{"compound": "CsRbAgSb", "space_group": "P21/m, monoclinic", "system": "neutral v_Rb defect, 32-atom supercell", "method": "DFT-PBEsol", "mean outward shift of the defect site's first shell of neighbours [Å]": -0.027, "largest shift of a host atom [Å]": 0.735}
{"compound": "CoAl3", "space_group": "P63/mmc, hexagonal", "system": "(0001) surface, 7.5 Å thin film", "method": "DFT-HSE06", "calculated band gap [eV]": 0.0}
{"compound": "Ti2Pd2In", "system": "(100) film, about 11 Å thick, orientation given in the ordered crystal's axes, with copper in place of the outermost palladium", "method": "DFT-r2SCAN", "remark": "doubtful: the cells may be in different spin or electronic states, so their differences needn't come from the stated change", "density of states within about 0.2 eV of the Fermi level [states/eV per atom]": 0.748}
{"compound": "Na2ScCrO4", "space_group": "P2/m, monoclinic", "system": "neutral v_O defect (6-fold site), 32-atom supercell", "method": "LDA+U", "net spin moment of the cell [μB]": 12, "largest spin moment on one atom [μB]": 3.411}
{"compound": "CdC4N2H4Cl2", "space_group": "C2/m", "system": "(100) surface, 5.8 Å film", "method": "DFT-HSE06", "electron affinity [eV]": 3.6}
{"compound": "CV2", "space_group": "P-3m1", "system": "Cd substituting for V, 1 in 18", "method": "PET-MAD-S 1.6 (machine-learned potential)", "substitution energy [eV]": 3.8}
{"compound": "SnGeO4", "space_group": "Pmmm", "system": "(001) surface, 9.8 Å film", "method": "HISS", "ionization energy [eV]": 8.5}
{"compound": "RbNiBr3", "space_group": "P63/mmc", "method": "PBEsol+SOC", "remark": "not the ground state", "largest spin moment on one atom [μB]": 1.361, "largest orbital moment on one atom, in size [μB]": 0.103}